Interstitial Hf in monoclinic HfO2 (P21/c) (charge +3, spin 1/2, about C1 symmetry, nucleus: Hf with 7 O at 2.02 to 2.38 Å and 1 Hf at 2.56 Å, part of the defect and with the most spin) was studied in HSE06 hybrid DFT (remark: hardly checked against measurements for such a metal; the orbital term is left out, and may be large; the isotropic part lacks core polarization), where its smallest-magnitude principal value of the ¹⁷⁷Hf hyperfine tensor equals -18.6 MHz, its hafnium-177 hyperfine interaction tensor eigenvalue with the middle absolute value equals 22.7 MHz and its principal component of A(¹⁷⁷Hf) with the largest absolute value equals -28.3 MHz.